Simulation summary

Compound	Space group	Theory	CIE L*	Colour parameter a*	CIELAB b*	Chroma in the CIE L*a*b* colour space
ZrSiP2	Pm	r2SCAN	75	-2	-3	4
SrNi5Si2	Immm	r2SCAN	81	1	7	7
ZnNi6Ti	P4/mmm	r2SCAN	86	-1	1	2
Al7Zr6	R-3m	r2SCAN	80	0.00	5	5
Rh5Sc4Ca	P4/mmm	r2SCAN	76	1	26	26
Ba2SrMg	P4/mmm	r2SCAN	74	8	2	8
WTi3	Fm-3m	r2SCAN	73	1	-1	1
Sn5Ga2Ca5	C2/m	r2SCAN	80	1	1	2